Computed values

formula; space group; case; theory; average volume per atom [A^3/atom]
trigonal ordered In0.5Al0.5Sb; P3m1; under biaxial strain of -0.5% in the (0001) plane; DFT-PBEsol; 31.4
trigonal PbGeCSi; P3m1; pressure: 6 GPa; DFT (LDA); 17.6